- Sr2AuAl [R3m]: WC C13 18.82 GPa, C33 21.94 GPa, C44 4.36 GPa, Poisson's ratio (Voigt–Reuss–Hill average) 0.363, longitudinal sound speed in the polycrystalline material 2.730 km/s, polycrystalline shear wave velocity 1.267 km/s
- Y3FeZn2 [P4/mmm]: PBEsol C13 51.10 GPa, C33 94.24 GPa, C44 34.92 GPa, largest on-site spin moment 1.573 μB, Poisson's ratio (Voigt–Reuss–Hill average) 0.300, longitudinal sound speed in the polycrystalline material 4.154 km/s
- Hf2WAu [P4/mmm]: HSE06 C13 122.2 GPa, C33 192.5 GPa, C44 63.11 GPa, Poisson's ratio (Voigt–Reuss–Hill average) 0.347, longitudinal sound speed in the polycrystalline material 3.783 km/s, polycrystalline shear wave velocity 1.832 km/s
- Ca4As2BrI [R-3m]: LDA C13 24.12 GPa, C33 58.14 GPa, C44 25.07 GPa, Poisson's ratio (Voigt–Reuss–Hill average) 0.241, longitudinal sound speed in the polycrystalline material 4.292 km/s, polycrystalline shear wave velocity 2.506 km/s
- MgCd2ZnS4 [P-42m]: PBEsol C13 56.20 GPa, C33 78.37 GPa, C44 30.37 GPa, Poisson's ratio (Voigt–Reuss–Hill average) 0.354, longitudinal sound speed in the polycrystalline material 4.756 km/s, polycrystalline shear wave velocity 2.260 km/s
- CaCu2Si [R-3m]: PBEsol C13 24.22 GPa, C33 100.6 GPa, C44 18.42 GPa, isotropically averaged Drude plasma energy 5.412 eV, free-carrier plasma energy in the ab plane 6.140 eV, bare c-axis plasma frequency ω_p,c 3.530 eV
- GaAlS3 [R32]: r²SCAN C13 56.47 GPa, C33 183.3 GPa, C44 36.95 GPa, Poisson's ratio (Voigt–Reuss–Hill average) 0.303, longitudinal sound speed in the polycrystalline material 6.748 km/s, polycrystalline shear wave velocity 3.589 km/s
- MgZn2Ga2O6 [R3m]: PBEsol C13 104.4 GPa, C33 272.1 GPa, C44 47.90 GPa, Poisson's ratio (Voigt–Reuss–Hill average) 0.363, longitudinal sound speed in the polycrystalline material 6.552 km/s, polycrystalline shear wave velocity 3.039 km/s